| Crystal | System | Theory | Remark | Adsorbate binding energy (negative = attractive) [eV] | ΔE_ads relative to the clean surface (positive = weaker adsorption) [eV] |
|---|---|---|---|---|---|
| atomic Cl on the (111) facet of NiSi terminated by both Ni and Si, precovered with 5.2 CH3 per square nanometre | surface cell area 1.16 nm² | r²SCAN+rVV10//rev-vdW-DF2 | the same calculation in rev-vdW-DF2 missed its lab check on clean surfaces | -3.14 | 0.84 |